Calculated properties

Molybdenum-site tungsten (W_{Mo}) (14-fold site) in Mo3Cr in P4/mmm (1 out of 24) was studied in r2SCAN, where its density of states within about 0.4 eV of the Fermi level equals 0.644 states/eV per atom. Within rVV10, TaMo3S7Te in P3m1 is found to have a density of states within about 0.4 eV of the Fermi level of 0.252 states/eV per atom. Within BEEF-vdW, a neutral Cu interstitial in Cd2SnSiAs4 in I-42m (32-atom cell) is found to have a density of states within about 0.4 eV of the Fermi level of 0.144 states/eV per atom. Ti6CoNi2Pd3 in Cmmm was studied in r²SCAN+rVV10, where its density of states within about 0.4 eV of the Fermi level equals 1.156 states/eV per atom. A neutral native strontium interstitial (Sr_{i}) in Sr2LuWO6 in C2/m (30-site supercell) was studied in AM05, where its density of states within about 0.4 eV of the Fermi level equals 0.393 states/eV per atom. A neutral vacant cobalt site (Va_{Co}) in MnCoAl2 in Fm-3m (32-site supercell) was studied in r2SCAN, where its density of states within about 0.4 eV of the Fermi level equals 0.569 states/eV per atom, its spin polarisation near the Fermi level equals -44.15 %, its net spin moment of the cell equals 34.76 μB and its largest spin moment on one atom equals 3.530 μB. Sc6AlGaO2 in Fmmm was studied in LDA (VWN), where its density of states within about 0.4 eV of the Fermi level equals 0.609 states/eV per atom. C49 TiSi2 was studied in revTPSS, where its density of states within about 0.4 eV of the Fermi level equals 0.286 states/eV per atom. Ruthenium-site silver (Ag_{Ru}) in Nb6RuAu in Pm-3 (1 out of 4) was studied in r2SCAN, where its density of states within about 0.4 eV of the Fermi level equals 0.876 states/eV per atom. AlB2-type MgB2 in P6/mmm was studied in r²SCAN+SOC, where its density of states within about 0.4 eV of the Fermi level equals 0.212 states/eV per atom. Within PBEsol, a neutral vacant tantalum site (Va_{Ta}) (site 2 of 3) in Ta3NbC in P-1 (30-site supercell) is found to have a density of states within about 0.4 eV of the Fermi level of 0.719 states/eV per atom. Si8CGe7 in Pm was studied in PBEsol, where its density of states within about 0.4 eV of the Fermi level equals 0.092 states/eV per atom. Within BEEF-vdW, yttrium-site zirconium (Zr_{Y}) (next to 12 Si) in Y2PtSi3 in P6/mmm (1 out of 8) is found to have a density of states within about 0.4 eV of the Fermi level of 0.336 states/eV per atom. Within HSEsol, Sr2PtCu3Ge4 in C222 is found to have a density of states within about 0.4 eV of the Fermi level of 0.342 states/eV per atom. Chromium-site indium (In_{Cr}) in C15 NbCr2 (1 out of 16) was studied in LDA, where its density of states within about 0.4 eV of the Fermi level equals 1.035 states/eV per atom. Within MS-PBEl, a neutral vacant molybdenum site (Va_{Mo}) in MoNi3 in P63/mmc (24-site supercell) is found to have a density of states within about 0.4 eV of the Fermi level of 0.836 states/eV per atom.